MnNiZn₂ (110) (P4/mmm, No. 123), film thickness 7.4 Å
functional: DFT-PBEsol
net moment: 0.70 μB/atom

MnCoP (010) (Pnma, No. 62), film thickness 3.4 Å
functional: DFT-PBE
net moment: 1.13 μB/atom

rock salt gadolinium monosulfide (110), film thickness 9.8 Å
functional: DFT-r2SCAN
remark: not the ground state
net moment: 3.68 μB/atom

FeCo₄ (110) (I4/mmm, No. 139), film thickness 3.5 Å
functional: DFT-PBEsol
net moment: 2.01 μB/atom

MnFeNi (I4mm)
functional: DFT-PBEsol
remark: doubtful
net moment: 0.18 μB/atom

Mn₂Ru₃ (001) (Immm, No. 71), film thickness 13.3 Å
functional: DFT-PBE
remark: not the ground state
net moment: 0.60 μB/atom

FeGaF₅ (C2/m, No. 12)
functional: DFT-PBE
net moment: 0.57 μB/atom

CoNi4 (C2/m), (001) surface, 15.7 Å film
functional: DFT-r2SCAN
net moment: 0.93 μB/atom

bcc Fe (Im-3m), (001) surface, 4.3 Å film
functional: DFT-PBE
net moment: 2.75 μB/atom

VCrCl₆ (R3, No. 146), nanosheet, 1L
functional: rev-vdW-DF2
net moment: 0.62 μB/atom

CdCl2-type cobalt(II) chloride, nanosheet, 5 ML
functional: rVV10
net moment: 1.00 μB/atom

LiMgFe₄O₈ (F4̄3m, No. 216)
functional: PBEsol+U
remark: not the ground state
net moment: 1.36 μB/atom

TiV2TaO8 (Pm)
functional: DFT-r2SCAN
net moment: 0.25 μB/atom

L10 NiMn (P4/mmm, No. 123)
functional: WC
net moment: 2.19 μB/atom

MnFeAl₂ (110) (P4/mmm, No. 123), film thickness 8.1 Å
functional: DFT (LDA)
net moment: 0.85 μB/atom

Mn3Ge (P63/mmc), (0001) surface, 6.2 Å film
functional: DFT-PBEsol
remark: doubtful
net moment: 0.72 μB/atom